Calculated properties

1. Ru(10-15) surface reaction CpH_ads → Cp_ads + H_ads: harmonic transition-state theory on r2SCAN+rVV10//rev-vdW-DF2 (remark: the same calculation in rev-vdW-DF2 missed its lab check on barriers) log10 k_fwd (s⁻¹) at 200 °C 9.1, log10 k_fwd (s⁻¹) at 300 °C 9.7, log10 k_fwd (s⁻¹) at 400 °C 10.2, log₁₀(k_−1/s⁻¹), reverse step, per site with θ = 1 for each reacting adsorbate, T = 300 °C 3.5, common logarithm of the reaction probability per molecule striking the surface from the gas at 300 °C 0.0